| Crystal | Case | Method | Remark | Result |
|---|---|---|---|---|
| InGaZnO4 quenched into the amorphous state at 270 K ps⁻¹ | O atom (bonded to 2 In and 2 Zn; 2.54 Å from the defect) at an O vacancy (charge 0; the missing O was bonded to 2 In, 1 Ga and 1 Zn; nearest metals Ga at 1.5 Å, Zn at 2.2 Å, In at 2.3 Å, In at 2.8 Å and Ga at 3.3 Å) | HSE06 on r2SCAN geometries | such values missed their lab check; a learned potential made the glass | ¹⁷O quadrupolar coupling constant C_Q 5.03 MHz |
| amorphous SiO2 with 4.1 OH per nm² | Mo(CO)6 adsorbed on a full inhibitor layer of CF3COOH (bound by CF3COOH + OH* → C2O2F3* + H2O; 3.4 per nm²), 1.45 nm² cell | transition-state theory on rev-vdW-DF2//r2SCAN+rVV10 | not checked against measurements; one patch of a glass that a learned potential made; the slab has a lower form; with estimated vibrations | common logarithm of k_des in s⁻¹ for the molecularly adsorbed species leaving intact at 150 °C 12.5 |